{"formula": "Gd₂CI₂", "sg": "P-3m1", "xc": "r²SCAN+rVV10", "field gradient Vzz (Gd) [×10²¹ V/m²]": 1.67, "field gradient's asymmetry (Gd)": 0.21, "quadrupole coupling size (Gd) [MHz]": 51.4, "highest NQR line (Gd) [MHz]": 25.9, "field gradient Vzz (C) [×10²¹ V/m²]": 0.184, "field gradient's asymmetry (C)": 0.14}
{"formula": "La₅MgRe₃O₁₆", "sg": "P-1", "xc": "r2SCAN", "net moment [μB/atom]": 0.00}
{"formula": "Sc₃InGa₂", "sg": "P4/mmm", "xc": "r2SCAN", "mean Bader basin volume (Sc) [Å³]": 12.8, "mean Bader basin volume (In) [Å³]": 29.4, "mean Bader basin volume (Ga) [Å³]": 25.5}
{"formula": "C₅H₉CdClN₂S₃", "sg": "P-1", "xc": "r²SCAN+rVV10", "elastic constant (C11) [GPa]": 21.5, "elastic constant (C12) [GPa]": 15.3, "elastic constant (C13) [GPa]": 9.8, "elastic constant (C22) [GPa]": 30.0, "elastic constant (C23) [GPa]": 7.8, "elastic constant (C33) [GPa]": 21.5}
{"formula": "NaSrNpBr6", "sg": "P-31c", "xc": "r²SCAN+rVV10 shifted to the HSE06 gap", "onset of direct absorption at 1 per μm [eV]": 4.93, "calculated onset above band gap [eV]": 1.17, "onset of direct absorption at 10 per μm [eV]": 5.08, "direct absorption at 589 nm [per μm]": 0.00, "efficiency of an ideal solar cell 0.5 μm thick by direct absorption [%]": 0.0}
{"formula": "Cs2Rb3Br5", "sg": "C2/m", "xc": "r²SCAN+rVV10", "electron mass (along b) [m_e]": 0.39, "electron mass (at 11° from a) [m_e]": 0.43, "electron mass (at 11° from the normal to the ab plane) [m_e]": 0.44}
{"formula": "Hf₂(CN₂)N₂", "sg": "P-3m1", "xc": "r2SCAN", "electron mass (in the ab plane) [m_e]": 0.65, "electron mass (along c) [m_e]": 3.8}
{"formula": "NbTe₂", "sg": "R-3m", "xc": "r²SCAN+rVV10", "states at Fermi level with spin-orbit coupling [per eV per atom]": 0.44}
{"formula": "Nb₂FeCoIr₂Zn₂", "sg": "P-4m2", "xc": "r2SCAN", "plasma frequency [eV]": 2.66, "rms Fermi velocity [×10⁵ m/s]": 2.62, "resistivity times mean free path [×10⁻¹⁶ Ω m²]": 21.7, "lowest plasma frequency [eV]": 2.40, "highest plasma frequency [eV]": 2.79, "resistivity times mean free path along best axis [×10⁻¹⁶ Ω m²]": 19.9}
{"formula": "MgRh₃B₂", "sg": "P6/mmm", "xc": "r2SCAN", "unscreened plasma energy of free electrons [eV]": 4.43, "least unscreened plasma energy over polarisations [eV]": 4.12, "lowest plasmon [eV]": 7.27, "plasmonic quality −ε1/ε2 at 633 nm": 0.04, "sunlight absorbed by an opaque piece [%]": 47, "daylight through a 10 nm film [%]": 29}
{"formula": "Cs2KUBr6", "sg": "Fm-3m", "xc": "r²SCAN+U", "site moments (U) [μB]": 2.77}
{"formula": "Na₂CoHfF₈", "sg": "Cmmm", "xc": "r²SCAN+U", "magnetisation [T]": 0.21}